DFT results

With PBEsol, we obtain for Bi3Sb5 [R3m] a volume of 31.8 Å³/atom.
With PBEsol, we obtain for HfSnS4 [P-4m2] a volume of 20.8 Å³/atom.